Calculated properties

Formula & Space group & Case & Method & Remark & Result \\
\hline
amorphous Si52N56H16 (a model of Si-rich SiN:H at 13 at.% H concentration) & - & reaction Si-Si + HF → Si-F + H-Si of one molecule with one Si-Si bond, mean of representative bonds, n = 3 & r2SCAN+rVV10 & this method missed its lab check on reaction energies; the glass is a bond-switching model; many such bonds gave no path & reaction energy ΔE referenced to the isolated molecule and the bare glass, negative if favorable -0.93 eV \\
clean monoclinic HfO2(001) & - & ordered monolayer of the amine C8H19N (R-NH2 → RNH2*, R = octyl), Γ = 2.53 molecules nm⁻², 2/cell & rev-vdW-DF2 & not checked against measurements; includes a rearrangement of the surface & monolayer formation energy per molecule from the uncoated substrate and the vapor (negative values favorable) -2.34 eV; reaction energy per unit area relative to the uncoated surface and gas-phase molecules (negative = favorable) -5.9 eV/nm² \\
α-AlF3 & R-3c & interstitial Ti & r²SCAN & the spin is unsure; a lower state may be missing & no. of unpaired electrons for defect charge +3 1; no. of unpaired electrons for defect charge +2 2; no. of unpaired electrons for defect charge +1 3; no. of unpaired electrons for defect charge 0 2; no. of unpaired electrons for defect charge -1 3; no. of unpaired electrons for defect charge -2 2 \\
oxidation of the Si-Si linkage in Si(SiH3)2(OH)-SiH3 (a molecular model of silicon) in aqueous media with HOCl as the oxidant & - & 3 additional explicit waters, etchant concentration 1 mol L⁻¹, via a stepwise oxidation mechanism, not the lowest route located & r2SCAN-D4/SMD//B3LYP-D4 & this method missed its lab check & Gibbs energy of activation at 25 °C taken as the largest increase from the reactants or any preceding minimum 68.9 kJ mol⁻¹ \\
hydroxylated MgO(111), with 13.1 bridging OH per nm² & - & band of the Hf-O stretch of O bonded to Hf and three Mg (mixed with the skeletal bend at Mg bonded to six O; bend of OH bonded to three Mg; one mode per cell) at the reacting site after the step O-H* + HfCl4 → O-HfCl3* + HCl, supercell cross-section 0.9 nm² & rev-vdW-DF2 & the product may have lower forms & ⟨d⟩ of the stretching bonds 1.938 Å \\
an adlayer of CO on Mo(321) & - & 1.11 nm² cell & rev-vdW-DF2 & the surface itself rearranges; at best metastable in rev-vdW-DF2 & integral adsorption energy per adsorbate at 17.1 nm⁻² (negative if bound) -1.46 eV \\
a-In–Ga–Zn–O with cation ratio In:Ga:Zn = 1:3:6 & - & In atom (bonded to 4 O and 1 H; to 5 O without the defect; 1.92 Å from the defect) at an O vacancy holding one H (charge +1; as H on metal; the missing O was bonded to 1 In and 2 Zn; nearest metals Zn at 1.9 Å, In at 2.1 Å, Zn at 2.4 Å, Zn at 3.0 Å and Zn at 3.0 Å) & HSE06 on r2SCAN geometries & such values missed their lab check, which had only other elements; a learned potential made the glass & ¹¹⁵In NQCC (C_Q) -322 MHz \\
vacuum-separated ZrO2 (100) slab containing 6 cation planes and constructed from the nonpolar orthorhombic structure (space group Pbcn) & - & indexed using lattice parameters 5.0, 5.6 and 5.2 Å, applied biaxial strain of -1.5%, nothing adsorbed & r2SCAN+rVV10 & not checked against measurements; the Pbcn crystal isn't quite a minimum; the film left that phase as it relaxed, and what it became depends on the search & cation interlayer distance d_1,2, counted from the surface and averaged over the two sides of the slab 2.228 Å; cation interlayer distance d_2,3, counted from the surface and averaged over the two sides of the slab 2.793 Å; cation interlayer distance d_3,4, counted from the surface and averaged over the two sides of the slab 2.275 Å \\
Si(100)-(2×1), with one F on each dimer atom & - & etch step (*Ge)(*Si)(*SiF)SiF + HF(g) → (*Si)(*SiF)SiF2 + *GeH (HF breaking the Si-Ge back bond; Ge in place of one of the site's Si neighbours), 1.18 nm² cell & transition-state theory on r2SCAN+rVV10 & this method missed its lab check on barriers & log₁₀[r(1 Torr, 25 °C)/s⁻¹] for reaction from the gas phase (r per free site) -13.8; log₁₀[r(1 Torr, 250 °C)/s⁻¹] for reaction from the gas phase (r per free site) -6.6; log₁₀[r(1 Torr, 600 °C)/s⁻¹] for reaction from the gas phase (r per free site) -2.7; log10 of the rate constant in s⁻¹ for reaction from the adsorbed state at 25 °C -10.7; log10 of the rate constant in s⁻¹ for reaction from the adsorbed state at 250 °C -0.9; log10 of the rate constant in s⁻¹ for reaction from the adsorbed state at 600 °C 4.2 \\
Sr4Ti3O10 in the Ruddlesden-Popper structure & - & (001) film at -3% biaxial strain, space group Cmce, the ideal Ruddlesden-Popper cell's axes a ≤ b & DFT-LDA & the same calculation in r2SCAN+rVV10 missed its lab check; the Ruddlesden-Popper cell can't hold tilts that may lower it; r2SCAN+rVV10 missed a lab check of how strain shifts anatase's soft mode & frequency of the soft mode polarized along a 215 1/cm; soft phonon frequency for polarization along b 215 1/cm; soft-mode frequency ωs in the c direction 123 1/cm; relative contribution of the soft mode to the lattice dielectric constant along a 0.13; soft-mode fraction of the ionic dielectric tensor component ε_ion,bb 0.13; relative contribution of the soft mode to the lattice dielectric constant along c 0.14 \\
low-density amorphous InGaZnO4 (4.75 g/cm³) & - & O vacancy (charge +1; the missing O was bonded to 3 In; nearest metals In at 2.0 Å, In at 2.2 Å, In at 2.3 Å, Ga at 3.3 Å and Ga at 3.7 Å) & HSE06 on r2SCAN geometries & not checked against measurements; a learned potential made the glass; this form is never the stable one in HSE06 & overall ESR hyperfine broadening from In, Ga and H nuclei (standard deviation σ) 300.6 mT; RMS field spread σB of the whole In, Ga and H EPR hyperfine pattern about its center of gravity (largest single-nucleus contribution excluded) 57.9 mT; unpaired-spin participation ratio relative to the cell size (about 170 atoms) 0.045 \\
180° (110) domain wall of tetragonal KNbO3 & - & biaxially strained by -2% in the plane perpendicular to the polarization & GGA-PBEsol & the same calculation in r2SCAN+rVV10 missed its lab check & wall thickness 2ξ for a tanh profile 2.9 Å \\
the gas-phase reaction La(OEt)3 → La(OH)(OEt)2 + C2H4 & - & - & CCSD(T)//PBE0-D3(BJ) & not checked against measurements & one-step activation enthalpy at 298 K 276.3 kJ mol⁻¹ \\
gas-phase reaction BiI3 → BiI2 + I & - & - & a collision-limit estimate on r2SCAN-D4//PBE0-D3(BJ) & not checked against measurements & log10 of an upper bound on the high-pressure rate constant in s⁻¹ at 200 °C -3.3; log10 of an upper bound on the high-pressure rate constant in s⁻¹ at 300 °C 0.3; log10 of an upper bound on the high-pressure rate constant in s⁻¹ at 400 °C 2.8 \\
clean α-Al2O3(0001) surface & - & ordered monolayer of the sulfonic acid C8H18O3S (R-SO3H → RSO3* + H*, R = octyl, H* on a surface anion), Γ = 2.56 molecules nm⁻², 1/cell & optB88-vdW on rev-vdW-DF2 geometries & this kind of calculation missed its lab check; such changes were mostly too negative & work function shift ΔΦ on coating (vacuum-level step, excluding band bending) -0.32 eV \\
rutile-type TiO2 with 1 Lu on the Ti sublattice and 1 F on the O sublattice per 8-formula-unit cell & - & energetically preferred among the configurations studied, free of stress, space group No. 44 (Imm2), a ≤ b (ideal rutile host axes) & DFT-LDA & not checked against measurements; undoped rutile TiO2 comes out much too soft; includes local shifts around the defects & average polar displacement of Ti along a 0.029 Å; mean polar displacement Δ_Ti along b 0.029 Å; polar displacement parallel to c averaged over titanium sites 0.000 Å; ionic polarization P_ion (nominal charges) 6.3 μC/cm2 \\